{"compound": "Pt segregated at the Σ9 (221)[11̄0] symmetric tilt grain boundary in bcc Mo", "system": "substituting on the most compressed Mo site, one solute atom per 0.89 nm²", "method": "DFT-r2SCAN", "remark": "this method missed its lab check", "E_seg relative to a substitutional site in bulk Mo (negative if bound) [eV]": -1.69}